Simulation summary

crystal	system	functional	remark	result
bare Pt(111) surface	ordered monolayer of the phosphonic acid C8H19O3P (R-PO(OH)2 → RPO3* + H2, R = octyl)	r2SCAN+rVV10 on rev-vdW-DF2 geometries	this kind of calculation missed its lab check	packing density with the lowest energy per molecule (out of 3.75, 4.28 and 5) 4.28 molecules/nm²
bare tetragonal SrTiO3(001), TiO2-ended	ordered monolayer of the amine C4H11N (R-NH2 → RNH2*, R = butyl)	BEEF-vdW on rev-vdW-DF2 geometries	this kind of calculation missed its lab check	packing density with the lowest energy per molecule (out of 3.3 and 4.95) 3.30 molecules/nm²
bare (101)-oriented anatase TiO₂ substrate	ordered monolayer of the thiol C7H8S (R-SH → RS* + H*, R = benzyl, H* on a surface anion)	rev-vdW-DF2	this kind of calculation missed its lab check; at one density or more, protons moved, so the layer isn't quite the equation's product	packing density with the lowest energy per molecule (out of 2.58, 3.45 and 5.17) 2.58 molecules/nm²
pristine (110) face of RuAl	ordered monolayer of the carboxylic acid C7H6O2 (R-COOH → RCOO* + ½ H2, R = phenyl)	rev-vdW-DF2	this kind of calculation missed its lab check; r2SCAN+rVV10's magnetism here may be an artefact; at one density or more, a carboxylate has bent over, and binds through its carbon too; at one density or more, a ring has leant over, and binds through its carbons	packing density with the lowest energy per molecule (out of 3.19 and 3.99) 3.19 molecules/nm²